{"formula": "SrLaPd2As2", "sg": "Imm2, orthorhombic", "xc": "optPBE-vdW", "density of states within about 0.4 eV of the Fermi energy [states/eV per atom]": 0.418}
{"formula": "W2RuAl5", "sg": "P4/mmm, tetragonal", "case": "Sn-for-Al substitution (SnAl) (next to 8 Al and 4 W), 1/20 substitution", "xc": "DFT-r2SCAN", "density of states within about 0.4 eV of the Fermi energy [states/eV per atom]": 0.540}